formula & symmetry & system & functional & remark & result \\
\hline
TaWS4 & - & sheet & PBE & - & density of states within about 0.2 eV of the Fermi level 0.407 states/eV per atom \\
Ba$_3$ZrTi$_2$O$_9$ & Cmm2 & (100) in-plane biaxial strain of +1.6%, no out-of-plane cell relaxation & rigid-ion Morse (force field) & doubtful & energy relative to the unstrained cell 8.328 meV/atom; mean in-plane stress, positive in tension 5.954 GPa \\
TiNbS$_4$ & P3m1 & - & PBE+D3(BJ) & - & volume 18.5 Å³/atom \\
Li$_8$SrCaB$_4$O$_{12}$ & P2/m & - & PBE & - & shortest distance from O to its first shell of neighbours 1.388 Å; longest distance from O to its first shell of neighbours 1.406 Å \\